Calculated properties

Task: estimate the hybrid DFT (HSE06) result for LaIr2Ga2 (I4/mmm).
Answer: computed band gap 0.00 eV